Simulation summary

- K4Li2BiSb (potassium lithium bismuth antimonide) (Pmma, No. 51): HSE06+D3 calculated minimum vertical gap between the valence and conduction bands 1.04 eV, D_calc 3.28 g/cm^3, signed distance to the hull of all other phases (positive above) 67 meV per atom